WC predicts that Zr4GeC2As (space group P-6m2, no. 187) has a density of states within about 0.2 eV of the Fermi energy of 0.380 states/eV per atom.

TM gives In4NAs3 (space group R3m, no. 160) (under biaxial strain of -2.4% in the (0001) plane) a density of states within about 0.2 eV of the Fermi energy of 0.114 states/eV per atom, an E_strain of 10.95 meV/atom and an average in-plane normal stress (+ tensile, − compressive) of -2.815 GPa.

BLYP gives PdAuCu2 (space group R3m, no. 160) a density of states within about 0.2 eV of the Fermi energy of 0.400 states/eV per atom and an average Fermi velocity of 7.602 10⁵ m/s.

SCAN predicts that LaCu2P2 (space group I4/mmm) has a density of states within about 0.2 eV of the Fermi energy of 0.310 states/eV per atom.

BEEF-vdW gives TaRu2In (space group Fm-3m, no. 225) a density of states within about 0.2 eV of the Fermi energy of 0.159 states/eV per atom and an average Fermi velocity of 2.625 10⁵ m/s.

PBEsol predicts that CaPdAuAg (space group I-4m2, no. 119) has a density of states within about 0.2 eV of the Fermi energy of 0.260 states/eV per atom, an average Fermi velocity of 8.602 10⁵ m/s, a VRH shear modulus G of 38.13 GPa, an isotropic Young's modulus in the Voigt–Reuss–Hill (VRH) scheme of 101.4 GPa, an elastic modulus C11 of 128.4 GPa and an elastic modulus C12 of 80.75 GPa.

LDA predicts that Rh2ZnSi2 (space group P4/mbm, no. 127) has a density of states within about 0.2 eV of the Fermi energy of 0.395 states/eV per atom.

PBEsol predicts that BaLaCa2Pt (space group P4/mmm, no. 123) (constrained to the BaSrCa2Pt lattice) has a density of states within about 0.2 eV of the Fermi energy of 0.866 states/eV per atom, an orientationally averaged unscreened plasma frequency of 2.633 eV, a Drude plasma frequency for light polarized in the basal plane of 2.494 eV, an unscreened plasma frequency along c of 2.892 eV, a direction-averaged ρλ of 27.58 10⁻¹⁶ Ω m² and an in-plane ρλ product of 30.82 10⁻¹⁶ Ω m².

WC predicts that MgSc3Co2 (space group P4/mmm, no. 123) (remark: doubtful) has a density of states within about 0.2 eV of the Fermi energy of 0.608 states/eV per atom and a near-EF spin polarization of 35.81 %.

r2SCAN+rVV10 gives Sr3Al (space group P4/mmm, no. 123) a density of states within about 0.2 eV of the Fermi energy of 0.885 states/eV per atom and an average Fermi velocity of 3.874 10⁵ m/s.

PBEsol gives Ge2Sn4SiC (space group Amm2, no. 38) (under uniaxial strain of -0.8% in the [100] direction) a density of states within about 0.2 eV of the Fermi energy of 0.202 states/eV per atom, an E_strain of 0.276 meV/atom and a stress along the uniaxial loading direction (positive for tension) of -0.506 GPa.

HSE06 predicts that MgGe2 (space group R-3m) has a density of states within about 0.2 eV of the Fermi energy of 0.225 states/eV per atom and an average Fermi velocity of 8.267 10⁵ m/s.

LDA predicts that Ru (under uniaxial strain of +3% in the [0001] direction) has a density of states within about 0.2 eV of the Fermi energy of 0.799 states/eV per atom, an average Fermi velocity of 6.627 10⁵ m/s and a stress along the uniaxial loading direction (positive for tension) of 18.73 GPa.

optB88-vdW gives FePt2Hg (space group P4/mmm, no. 123) a density of states within about 0.2 eV of the Fermi energy of 0.651 states/eV per atom, an average Fermi velocity of 4.629 10⁵ m/s, a near-EF spin polarization of -52.30 % and a maximum local spin moment of 3.011 μB.

TM gives Rh2Co3Ni (space group C2/m, no. 12) (ε = +2% along [001], all other strain components zero) a density of states within about 0.2 eV of the Fermi energy of 1.119 states/eV per atom, a near-EF spin polarization of -42.85 % and a maximum local spin moment of 1.942 μB.

HSEsol gives Ti2NiAu (space group P4mm, no. 99) (under biaxial strain of -2.4% in the (100) plane) a density of states within about 0.2 eV of the Fermi energy of 0.485 states/eV per atom, an average Fermi velocity of 4.123 10⁵ m/s, an E_strain of 11.26 meV/atom and an average in-plane normal stress (+ tensile, − compressive) of -5.152 GPa.

r2SCAN+SOC predicts that Ta4TiN5 (space group P-6m2, no. 187) has a density of states within about 0.2 eV of the Fermi energy of 0.290 states/eV per atom.

HSE06 predicts that Pd8Te (space group I4/mmm, no. 139) has a density of states within about 0.2 eV of the Fermi energy of 0.594 states/eV per atom.

TPSS gives L10 NiPd a density of states within about 0.2 eV of the Fermi energy of 1.519 states/eV per atom, an average Fermi velocity of 2.855 10⁵ m/s, a near-EF spin polarization of -78.96 % and a maximum local spin moment of 0.792 μB.

WC gives TaNiSi (space group P-62m, no. 189) (constrained to the ZrNiSi lattice) a density of states within about 0.2 eV of the Fermi energy of 0.856 states/eV per atom.

SCAN predicts that PbSiGe2 (space group C2/m, no. 12) (under uniaxial strain of +3% in the [010] direction) has a density of states within about 0.2 eV of the Fermi energy of 0.058 states/eV per atom.

LDA predicts that LuCoSi (space group P4/nmm, no. 129) has a density of states within about 0.2 eV of the Fermi energy of 0.781 states/eV per atom.

optB86b-vdW predicts that IrPt2Al3 (space group Cmmm, no. 65) has a density of states within about 0.2 eV of the Fermi energy of 0.342 states/eV per atom.

rVV10 gives Ga3AsSe3Te3 (space group R3m) a density of states within about 0.2 eV of the Fermi energy of 0.329 states/eV per atom.

HISS predicts that L12 NbIr3 has a density of states within about 0.2 eV of the Fermi energy of 0.205 states/eV per atom and an average Fermi velocity of 8.669 10⁵ m/s.

r2SCAN predicts that BaMgAl3 (space group I-4m2, no. 119) has a density of states within about 0.2 eV of the Fermi energy of 0.344 states/eV per atom.

WC gives TiMoNi2Zn2 (space group P-3m1) a density of states within about 0.2 eV of the Fermi energy of 0.430 states/eV per atom.

rev-vdW-DF2 predicts that Ca2IrB (space group R3m, no. 160) has a density of states within about 0.2 eV of the Fermi energy of 0.581 states/eV per atom.

r2SCAN gives BaCrNiAs2 (space group I-4m2, no. 119) (under an applied pressure of 12 GPa) a density of states within about 0.2 eV of the Fermi energy of 0.275 states/eV per atom, a near-EF spin polarization of 86.60 % and a maximum local spin moment of 2.556 μB.

r2SCAN gives Ag3Au5 (space group Amm2, no. 38) a density of states within about 0.2 eV of the Fermi energy of 0.282 states/eV per atom.

r2SCAN+SOC predicts that Ti2TaNbC4 (space group Pmmm, no. 47) has a density of states within about 0.2 eV of the Fermi energy of 0.289 states/eV per atom.

N12 predicts that Ba2IrZnN (space group P4/mmm, no. 123) (under uniaxial strain of -2% in the [110] direction) has a density of states within about 0.2 eV of the Fermi energy of 0.467 states/eV per atom, an E_strain of 0.613 meV/atom and a stress along the uniaxial loading direction (positive for tension) of -0.389 GPa.